With r2SCAN meta-GGA, we obtain for HfPdPt (P-3m1) an average Bader volume of Hf of 12.3 Å³, an average Bader volume of Pd of 17.4 Å³ and an average Bader volume of Pt of 21.5 Å³.